Within HSE06, WSi₂C₃ (Imm2) (uniaxial strain ε = +0.75% along [001]) is found to have a density of states within about 0.2 eV of the Fermi level of 0.221 states/eV per atom, an energy relative to the unstrained cell of 0.511 meV/atom and a uniaxial stress, positive in tension of 1.954 GPa.

Within DD-PBE0, KTe (potassium telluride) (Pbam) is found to have a calculated band gap of 1.66 eV.